DFT results

Within r2SCAN+rVV10, CdIn2SnAs4 (I-42m) is found to have a C11 of 81.9 GPa, a C12 of 47.2 GPa, a C13 of 47.5 GPa, a C33 of 80.4 GPa, a C44 of 36.7 GPa and a C66 of 36.1 GPa.
Within r2SCAN meta-GGA, Ta3VCr7Al (P3m1) is found to have a Ta 5d electron count per atom (filled states) of 4.0, a mean energy of the filled tantalum 5d states measured from the Fermi level of -2.22 eV, a V 3d electron count per atom (filled states) of 3.9, a mean energy of the filled vanadium 3d states measured from the Fermi level of -1.59 eV, a Cr 3d electron count per atom (filled states) of 5.2 and a mean energy of the filled chromium 3d states measured from the Fermi level of -1.91 eV.